Computed values

| formula | system | functional | remark | electron binding energy of occupied level 2, numbered downward from the highest with degenerate levels taken together [eV] | electron binding energy of occupied level 3, numbered downward from the highest with degenerate levels taken together [eV] | electron binding energy of occupied level 4, numbered downward from the highest with degenerate levels taken together [eV] | electron binding energy of occupied level 5, numbered downward from the highest with degenerate levels taken together [eV] | electron binding energy of occupied level 6, numbered downward from the highest with degenerate levels taken together [eV] | electron binding energy of occupied level 7, numbered downward from the highest with degenerate levels taken together [eV] |
|---|---|---|---|---|---|---|---|---|---|
| gaseous InCl2I | name: dichloroiodoindium | G0W0@ωB97X-D3(BJ)//ωB97X-D3(BJ) | not checked against measurements | 11.4 | 11.9 | 12.4 | 12.6 | 13.0 | 15.1 |
| gaseous TeMeBr | name: bromo(methyl)tellurium | G0W0@ωB97X-D3(BJ)//ωB97X-D3(BJ) | not checked against measurements | 10.4 | 11.2 | 11.7 | 12.5 | 15.1 | 18.9 |